{"compound": "Tl₅NbS₄Cl₂", "space_group": "Amm2", "method": "r2SCAN+rVV10", "⟨q_Bader⟩(Tl) [e]": 0.67, "⟨q_Bader⟩(Nb) [e]": 1.92, "⟨q_Bader⟩(S) [e]": -0.95, "⟨q_Bader⟩(Cl) [e]": -0.72}
{"compound": "CsPu2Br5", "space_group": "Immm", "method": "r2SCAN+rVV10", "first-neighbor distance r(Pu–Br) [Å]": 2.99, "first-neighbor distance r(Cs–Br) [Å]": 3.75}
{"compound": "C₉H₄I₂OS₂", "space_group": "P2₁/c", "method": "r2SCAN+rVV10", "number of 3p electrons per sulfur atom in filled states": 3.7, "S 3p-band center vs. VBM (occupied states) [eV]": -3.60, "number of 5p electrons per iodine atom in filled states": 4.8, "I 5p-band center vs. VBM (occupied states) [eV]": -1.83}
{"compound": "C₁₄H₈Cl₂", "space_group": "P1̄", "method": "r2SCAN+rVV10", "Bader volume averaged over C sites [Å3]": 10.2, "Bader volume averaged over H sites [Å3]": 6.4, "Bader volume averaged over Cl sites [Å3]": 27.9}
{"compound": "NbFeRuPt", "space_group": "Pmmm", "method": "r²SCAN", "mean imaginary part of the interband dielectric function from 800 to 2500 nm": 31}
{"compound": "UIr₂Ge₂", "space_group": "P4/nmm", "method": "r²SCAN", "unscreened Drude ħω_p [eV]": 2.80, "smallest principal value of unscreened ħω_p [eV]": 1.58, "lowest plasmon energy ħω_pl [eV]": 18.24, "solar absorptance αs (opaque) [%]": 46, "visible light transmittance of a 10 nm film [%]": 28, "hyperbolic bandwidth [eV]": 0.00}
{"compound": "CsNaZnH₄", "space_group": "P2₁/m", "method": "r²SCAN", "c-axis hole effective mass [m₀]": 1.0, "m*h,b [m₀]": 1.6, "hole effective mass perpendicular to the bc plane [m₀]": 7.5}
{"compound": "C₁₉H₁₃CoNO₅", "space_group": "C2/c", "method": "r2SCAN+rVV10", "⟨q_Bader⟩(N) [e]": -0.76, "⟨q_Bader⟩(H) [e]": 0.08, "⟨q_Bader⟩(Co) [e]": 1.48, "⟨q_Bader⟩(C) [e]": 0.21, "⟨q_Bader⟩(O) [e]": -1.15}